First-principles data

- monoclinic Cr2CuMn2O8 (space group C2/m): DFT-r2SCAN maximum atomic magnetic moment μ_max 2.55 μ_B, μ0M 0.00 T, lowest energy among non-FM spin configurations, referenced to FM -19 meV per magnetic atom
- monoclinic O12Si5Te (space group C2): DFT-r2SCAN net spin moment 0.00 μ_B/atom
- monoclinic HO8V4 (space group Pm): DFT-r2SCAN density ρ 4.59 g/cc, cohesive energy (E_coh) 5.83 eV/atom
- cubic Ac2AlO6Sc (space group Fm-3m): DFT-PBE density ρ 8.10 g/cc, energy relative to competing phases 30 meV per atom, cohesive energy (E_coh) 6.72 eV/atom